Calculated properties

SiH<sub>2</sub>I<sub>2</sub>* dissociation to SiH<sub>2</sub>I* + I* at the (111) surface of molybdenum / harmonic transition-state theory on r2SCAN+rVV10//rev-vdW-DF2 (remark: the same calculation in rev-vdW-DF2 missed its lab check on barriers; it probably has a faster way to split; no saddle, as the path falls straight to the products; a reactant or product has no intact minimum; further bonds break past the saddle) / log10 k<sub>fwd</sub> (s⁻¹) at 200 °C: 10.1 / log10 k<sub>fwd</sub> (s⁻¹) at 300 °C: 10.6 / log10 k<sub>fwd</sub> (s⁻¹) at 400 °C: 10.9 / log10 γ at 300 °C, γ = reaction probability per gas-surface collision: 0.0
clean (0001) surface of ruthenium, Cl atom (bonded to H, and to Ru of the surface) of intact adsorbed HCl, 0.99 nm⁻² coverage / r2SCAN ΔSCF on r2SCAN+rVV10 geometries (remark: at best metastable, as a reacted form is lower) / Cl 2p3/2 core-electron binding energy (CEBE) from E<sub>F</sub> on a scale anchored to one measured line: 200.49 eV
α-cristobalite SiO<sub>2</sub>(101) with a single-silanol density of 4.9 nm⁻², reaction O-H* + NbF5 → O-NbF4* + HF (first ligand exchange), 1.63 nm² surface cell / r2SCAN+rVV10 (remark: not checked against measurements) / reactant adsorption energy (negative if bound): -1.24 eV / ΔE<sub>rxn</sub> (separated reactants → separated products): -0.05 eV / ΔE<sub>rxn</sub> (separated reactants → separated products, best site found): -0.62 eV / relative energy of the adsorbed product state before desorption (separated reactants = 0): -1.08 eV / desorption energy of the gas-phase product: 1.03 eV
Pca2₁ HfO<sub>2</sub> with 6.25% Sc on cation sites, compensated by vacancies on 1.56% of O sites, single-domain (001) epitaxial film at +3% in-plane biaxial strain, single Hf<sub>30</sub>Sc<sub>2</sub>O<sub>63</sub> SQS, 1 ∥ long axis, 3 ∥ polarization defined relative to the fluorite phase / LDA (remark: not checked against measurements) / elastic stiffness constant C<sub>44</sub>: 83 GPa / elastic stiffness constant C<sub>55</sub>: 68 GPa / elastic stiffness constant C<sub>66</sub>: 101 GPa